Calculated properties

4H-SiC, vanadium substituting for Si paired with the H interstitial, 4H polytype, charge 0, Cs symmetry, local vibrational mode: the 2nd highest of 3, a bend or wag of H across its bond to C
functional: r²SCAN
harmonic frequency shift on replacing the defect's hydrogen with deuterium: -321.6 1/cm
harmonic frequency ratio r = ω(H)/ω(D) for deuterium substitution of the defect's hydrogen: 1.321
harmonic wavenumber shift on replacing ¹²C with ¹³C at a neighboring site 1.11 Å from the defect H atom: -4.5 1/cm

gas-phase dissociation MoCpMe → MoCp + CH3
functional: B2GP-PLYP-D3(BJ)//ωB97X-D3(BJ)
remark: not checked against measurements
energy required to break the bond at T = 0 K: 3.16 eV

the gas-phase dissociative ionization e⁻ + GeCl3(OEt) → GeCl2(OEt) + Cl⁺ + 2 e⁻
functional: B2GP-PLYP-D3(BJ)//ωB97X-D3(BJ)
remark: not checked against measurements
reaction threshold energy from thermochemistry at 0 K: 16.76 eV

gas-phase dissociative electron attachment e⁻ + SeMe(SH) → SeMe + SH⁻
functional: PBE0-D3(BJ)//ωB97X-D3(BJ)
remark: not checked against measurements
reaction threshold energy from thermochemistry at 0 K: 0.24 eV

diamond cubic Si (Fd-3m), Mo on Si's site, net spin 2 μB at charge 0 and 1 μB at charge -1
functional: HSE06
remark: such values missed their lab check
PL FWHM (0 K, hole capture, initial charge -1): 0.11 eV

In-Ga-O in the amorphous phase (In:Ga at. ratio 1:1), O atom (neighbours Ga at 1.87 Å (which has 4 O), In at 2.15 Å (6 O), In at 2.19 Å (6 O); 3.26 Å from the defect) at an O vacancy (charge +2; the missing O was bonded to 1 In and 2 Ga; nearest metals Ga at 1.8 Å, In at 2.3 Å, Ga at 2.7 Å, Ga at 2.8 Å and In at 3.2 Å)
functional: LAK ΔSCF on r2SCAN geometries
remark: not checked against measurements; a learned potential made the glass; includes a lasting rearrangement of the glass; without the cell's charged background, about 0.2 eV higher per unit of positive charge
O 1s XPS binding energy shift vs. the mean over O atoms in the defect-free film: -0.83 eV

InGaZnO4 (P2/m), F substituting for O paired with the F interstitial (F_O–F_i), Ga and Zn ordered in rows, charge +1, spin 1/2, on the O site with 2 Ga and 2 Zn at a mean 1.99 Å, about C1 symmetry, nucleus: Ga with 5 O at 1.89 to 2.09 Å, 3.5 Å from the atom with the most spin
functional: r2SCAN on HSE06 geometries
Voronoi spin population of the atom: -0.002 electrons

homogeneous gas reaction in which RhCl(PF3) oxidatively adds SiH2Cl2 to afford RhH(SiHCl2)Cl(PF3)
functional: r2SCAN-D4//ωB97X-D3(BJ)
remark: the same calculation in ωB97M-V missed its lab check on transition metals' reaction enthalpies
heat of reaction ΔH at 298 K: -226.6 kJ/mol

the reaction WOBr* → WO* + Br* on W(110)
functional: r2SCAN+rVV10//rev-vdW-DF2
remark: the same calculation in rev-vdW-DF2 missed its lab check
E_a from the adsorbed reactant: 0.58 eV

non-crystalline SiO2 with 4.1 surface OH groups per square nanometer, reaction O-H* + MoO2Br2 → O-MoO2Br* + HBr at a full inhibitor layer of acetic acid (bound by AcOH + OH* → C2H3O2* + H2O; 3.4 per nm²), 1.45 nm² cell, gas at 10 Pa
functional: transition-state theory on HSE06-D3(BJ)//r2SCAN+rVV10
remark: not checked against measurements; one patch of a glass that a learned potential made; the slab has a lower form; with estimated vibrations
Arrhenius activation energy E_a with the adsorbed state as initial state, T = 400 °C: 1.64 eV
base-10 logarithm of the unimolecular rate constant from the adsorbed state in s⁻¹ at 400 °C: 0.9
log10 of the rate constant of the reverse reaction in s⁻¹ at 400 °C: 4.2
Arrhenius-form activation energy for release of the gaseous product from the surface at 400 °C: 0.28 eV
log10 k in s⁻¹ for the product desorption step at 400 °C: 12.6
log10 γ (γ = reaction probability per collision) at 400 °C: -10.1

gaseous CrOBr2, name: dibromooxochromium
functional: binary-encounter-Bethe (BEB) theory on Hartree-Fock orbitals with an ωB97M-V threshold
remark: not checked against measurements; its ionization threshold is unsure; Hartree-Fock's electronic state may differ from DFT's
total electron-impact ionization cross section at the peak: 11.6 Å²
peak position of the electron-impact ionization cross section: 70 eV

Si3Ge (P-4m2) doped with indium to 3.8×10²⁰ cm⁻³ (1.04% of the silicon sites), ordered alloy, periodic array of neutral dopants, site beside 2 Si and 2 Ge, at the undoped r2SCAN lattice, site symmetry mm2, no spin-orbit coupling
functional: r²SCAN
remark: the same calculation in HSE06 missed its lab check; another form is close in energy, and other methods may prefer it
calculated dopant-induced band-gap change ΔE_g between host-derived band edges: -0.104 eV

oxygen vacancy near the a-HfO2/a-Al2O3 interface, 1.9 Å into the amorphous Al2O3 from interface 1, total charge +1, reaction: H in the O vacancy → the vacancy + H on a nearby anion
functional: HISS
remark: one path at one site in one model; not checked against measurements
E_a (forward): 3.67 eV
reverse activation energy: 1.19 eV
reaction energy: 2.48 eV

interstitial O in a stack of monoclinic HfO2(010) between W(110) electrodes with 5.6 more O per nm², 3.5 Å inside the electrode from interface 1, 9.4×10¹³ per cm²
functional: r²SCAN
remark: one site in one model; includes a wider rearrangement of the stack; only its sign was checked against measurements
Δφ_bn (positive if EWF rises): 0.00 eV

V_O in TaN(001)/a-SiO2/TaN(001) with 4.0 additional O/nm², 3.9 Å from the electrode's outer plane at interface 2, in the amorphous SiO2, at a site bonded to 2 Si, 8.0×10¹³ per cm²
functional: HSE06
remark: one site in one model; unstable Bader basins
ΔN_Bader of the electrode due to the defect (positive for electrons gained): -0.04

reaction HCl* → Cl* + H* on Si-terminated tetragonal MoSi2(112) precovered with 3.2 CH per nm², 1.24 nm² cell
functional: rev-vdW-DF2
remark: this method missed its lab check on clean surfaces' barriers
E_a from the adsorbed reactant: 0.03 eV
reverse barrier referenced to the products adsorbed separately: 2.14 eV
ΔE_a,app (covered − clean), with gas-phase reference states: -0.21 eV